Calculated properties

splitting of CH3N(C)CHCNC* into co-products CH3N(C)CHC* and CN* on the (0001) face of cobalt / RPBE//rev-vdW-DF2 (remark: not checked against measurements) / ΔEr (each adsorbed species calculated separately): -0.33 eV
reaction Rh(MeCp)(chd)* → Rh(MeCp)* + chd* on Rh(100), chd: 1,3-cyclohexadiene / rev-vdW-DF2 (remark: this method puts whole depositions too far uphill; an adsorbed state has a lower form, perhaps behind a barrier; a ligand is bound by another atom than usual; an adsorbate's ring lies on the surface, and has nearly left its metal) / ΔEr (each adsorbed species calculated separately): -2.88 eV
otherwise adsorbate-free β2(2×4) GaAs(001), reaction In(CH3)2* → InCH3* + CH3* (decomposition of an adsorbed fragment; the group's CH3 moves to a surface As atom that is bonded to its site, and its In atom bonds to a surface As atom that is two bonds from its site) at a threefold atom at the trench's edge and the dimer atom that it bears (Ga-CH3 and As-In(CH3)2), A = 2.55 nm² per surface cell / rev-vdW-DF2//r2SCAN+rVV10 (remark: not checked against measurements; the surface rearranged as it relaxed) / ΔE to the best-site product found: -0.13 eV
amorphous SiBCN (hydrogen content 8 at.%, cell composition Si28B24N54C8H10), reaction B-C + HBr → B-Br + H-C of one molecule with one B-C bond, lowest among the bonds of this kind examined / PBE0-D3(BJ) on r2SCAN+rVV10 geometries (remark: the same calculation in r2SCAN+rVV10 missed its lab check on reaction energies; the glass is a bond-switching model; this glass's gap and easiest reactions may be those of defects) / reaction energy ΔE referenced to the isolated molecule and the bare glass, negative if favorable: -1.64 eV
reaction HfF4* + Si* → HfF3* + SiF* on Si-terminated HfSi(210) (axes b < c < a) / r2SCAN+rVV10//rev-vdW-DF2 (remark: this method puts whole depositions too far uphill) / ΔEr (each adsorbed species calculated separately): 1.27 eV
surface-fluorinated bixbyite In2O3(111) (F coverage: 3.4 atoms/nm²), ligand transfer F* + Hacac → acac* + HF, which hands acac to a top In atom (originally bonded to 3 O and 3 F), surface area of 1.78 nm² per cell / rev-vdW-DF2//r2SCAN+rVV10 (remark: not checked against measurements; the ligand ends on another atom) / ΔE_reaction, most strongly bound state found to noninteracting products: 1.03 eV
RuAl(110) with a terrace F coverage of 9.0 nm⁻², etch step *RuF3 + *F → RuF4(g) (the Ru is an adatom, and takes F from the terrace), surface area of 1.00 nm² per cell / RPBE//r2SCAN+rVV10 (remark: not checked against measurements; its electronic state is in doubt; r2SCAN+rVV10's magnetism here may be an artefact; the initial surface has a lower form) / reaction energy to the adsorbed product in its lowest form found: 0.73 eV
N2H4* → 2 NH2* on acac-precovered Mo(110) (2.3 acac/nm²), 1.75 nm² cell, acac: acetylacetonate / r2SCAN+rVV10//rev-vdW-DF2 (remark: not checked against measurements; the layer rearranges into a lower form than its reference; the layer has a lower arrangement that the search missed) / ΔEr (each adsorbed species calculated separately): -2.52 eV
the reaction Si2H6* → 2 SiH3* on Ir(111) precovered with 2.5 Me-amd per nm², 1.61 nm² cell, Me-amd: N,N'-dimethylacetamidinate / r2SCAN+rVV10//rev-vdW-DF2 (remark: not checked against measurements; it may split as it lands; a bond is so stretched that an adsorbate may be little more than its pieces) / ΔEr (each adsorbed species calculated separately): -4.21 eV
reaction Mo(CH3C(CH2)(CH3)N)((CH3)3CN)* → Mo((CH3)3CN)* + CH3C(CH2)(CH3)N* on Mo/Si-terminated tetragonal MoSi2(110) / r2SCAN+rVV10//rev-vdW-DF2 (remark: this method puts whole depositions too far uphill) / ΔEr (each adsorbed species calculated separately): 0.58 eV
Ti(CH3)Cl3 + AlCl2 → Ti(CH3)Cl2 + AlCl3 reaction with all species adsorbed on Al-terminated Al3Ti(110) / rev-vdW-DF2 (remark: this method puts whole depositions too far uphill) / ΔEr (each adsorbed species calculated separately): 0.19 eV
fluorinated (0001)-oriented alpha-phase Al2O3, fluorine areal density 15.3×10¹⁴ cm⁻², ligand transfer F* + SnCl4 → Cl* + SnFCl3, which hands Cl to a top Al atom (originally bonded to 3 O and 3 F), surface area of 1.37 nm² per cell / HSE06-D3(BJ)//r2SCAN+rVV10 (remark: not checked against measurements; a surface atom is also pulled from its site; the product has a lower form) / ΔE_rxn (separated reactants → separated products): 3.13 eV / desorption energy of the product molecule: 1.03 eV